{"formula": "Y-substituted wurtzite AlN (8.33% of all cation sites) with neighboring c-plane cation layers filled one by one", "case": "stress-free, Al44Y4N48 cell, uniform polarization reversal through the layered hexagonal structure", "xc": "DFT-LDA", "spontaneous polarization (half the charge switched along c) [μC/cm²]": 129.9}